Calculated properties

1. Sr3GaP3 [Cmce]: r2SCAN+rVV10 electron effective mass 0.56 m_0
2. Mn3Pd12Bi [P4/mmm]: r2SCAN K<sub>0</sub> 157 GPa
3. MnSc<sub>3</sub>S<sub>6</sub> [#146]: r2SCAN mean Bader charge on manganese atoms 1.37 e, mean Bader charge on scandium atoms 1.88 e, mean Bader charge on sulfur atoms -1.17 e
4. Mg<sub>2</sub>Rh<sub>5</sub>InB<sub>2</sub> [#127]: r2SCAN number of electrons in occupied 2p states per B atom 2.4, normalized first moment of the occupied B 2p projected density of states about E<sub>F</sub> -4.56 eV